{"formula": "Ni12IrZn3", "sg": "P4/mmm", "xc": "r²SCAN", "shortest Ni–Zn distance [angstrom]": 2.48, "Ni–Ni nearest-neighbor distance [angstrom]": 2.49, "shortest Ni–Ir distance [angstrom]": 2.52}